NiPt₂Cu [Pmmm, orthorhombic] / SevenNet-0 (machine-learned potential) / volume 13.7 Å³ per atom